First-principles data

Calculations on Y2Sc2Sn2O in I4/mmm with r2SCAN yield a bare plasma frequency ωpl of 2.25 eV, a root-mean-square Fermi velocity of 2.91 ×10⁵ m/s, an electrical resistivity times electron MFP of 30.3 ×10⁻¹⁶ Ω m², a minimum unscreened plasma frequency of 2.06 eV, a ħω_p (max) of 2.34 eV and a product of bulk resistivity and mean free path (ρ0λ) along the optimal axis of 28.4 ×10⁻¹⁶ Ω m².
Calculations on Sr3Cu2Ga7 in R-3m with r2SCAN yield a principal EFG component Vzz at the Cu site of -0.58 ×10²¹ V/m², an asymmetry parameter of the electric field gradient at Cu of 0.00, a modulus of the copper nuclear quadrupole coupling e²Qq/h of 3.09 MHz and a highest ν_NQR(Cu) of 1.55 MHz.